perovskite EuCrO3: calculated and measured properties

### Density
| source | value | notes |
|---|---|---|
| r²SCAN+U | 7.47 g/cm³ | calculated |
| expt. | 7.604 g/cm³ | perovskite, from unit-cell volume |